Calculated properties

1. MoO2Cl2 adsorbed on GaAs(110), with one OH on each top Ga and one H on each top As, coverage 0.74 per nm², reacted: split into MoO3Cl (with O from the surface, unbound) and Cl (on Ga), 1 Mo-Cl bond opened: RPBE-D3//r²SCAN+rVV10 (remark: not checked against measurements; the surface is metastable, as it has a lower form; other products may be lower) reactive adsorption energy from the gas (negative if exothermic) -1.70 eV
2. amorphous Ga2O3, O atom (bonded to 3 Ga; to 4 Ga without the defect; 1.76 Å from the defect) at interstitial H (charge -1; as a hydroxyl; nearest metals Ga at 2.3 Å, Ga at 2.3 Å, Ga at 2.4 Å, Ga at 2.5 Å and Ga at 2.9 Å): HSE06 on r²SCAN geometries (remark: such values missed their lab check; a learned potential made the glass; metals trap two of the electrons; includes a lasting rearrangement of the glass) ¹⁷O quadrupole coupling C_Q (eQV_zz/h) 4.68 MHz
3. reaction AlH(CH3)2* → Al(CH3)2* + H* on Al/Ni-terminated NiAl(110) with 2.4 dmap (1-dimethylamino-2-propoxide) per nm² preadsorbed, 1.64 nm² cell, dmap: 1-dimethylamino-2-propoxide: harmonic transition-state theory on RPBE//rev-vdW-DF2 (remark: the layer rearranges into a higher form than its reference, and a lower one may exist; an adsorbed state may be short-lived; the layer has a lower arrangement that the search missed; only an estimate, as no saddle converged) log10 k_f(200 °C) in s⁻¹ 11.8, log10 k_f(300 °C) in s⁻¹ 11.9, log10 k_f(400 °C) in s⁻¹ 11.9
4. zinc-blende SZn [F-43m], P_{S}, q = +3, point group C1: RPBE at r²SCAN's lattice (remark: the defect has a further local mode, which wasn't calculated; the cell may be too small) average P–S bond length (2 bonds of the defect P, 64-site supercell, single k-point) 2.194 angstrom
5. amorphous InGaO_x (In/Ga = 1/2), In atom (neighbours O at 2.06, 2.12, 2.14, 2.21 and 2.29 Å; nearest metal In at 3.12 Å; 2.2 Å from the defect) at an O vacancy (charge +2; the missing O was bonded to 2 In and 1 Ga; nearest metals In at 2.2 Å, In at 2.3 Å, Ga at 2.8 Å, Ga at 3.3 Å and Ga at 3.5 Å): HSE06 on r²SCAN geometries (remark: such values missed their lab check, which had only other elements; a learned potential made the glass; includes a lasting rearrangement of the glass) quadrupole coupling constant C_Q of ¹¹⁵In 173 MHz, quadrupolar asymmetry 0.37
6. breakdown of Ru(C2H4)Cl3 already adsorbed on Al/Ru-terminated RuAl(110) into RuCl3* and C2H4*: rev-vdW-DF2 (remark: this method puts whole depositions too far uphill) ΔE_rxn (species adsorbed separately) 0.14 eV
7. H2* dissociation to 2 H* on Cp/Rh(211) at 2.2 Cp/nm², surface cell area 1.78 nm²: RPBE//rev-vdW-DF2 (remark: not checked against measurements; the layer rearranges into a higher form than its reference, and a lower one may exist; it may split as it lands) ΔE_rxn (species adsorbed separately) -0.62 eV
8. aqueous [AsO(PO4)(OH)]³⁻, trigonal pyramidal, singlet, ligand bound by 1 phosphoryl O; ligand, in any protonation state: phosphate: B3LYP-D4/C-PCM with 12 explicit outer waters avg. d(As–O_phosphoryl) 1.900 angstrom, mean As–oxo bond distance 1.717 angstrom, mean As–O(hydroxido) bond length 1.854 angstrom, count of donated hydrogen bonds to outer-sphere water 0.00, no. of H-bonds accepted from outer H₂O 12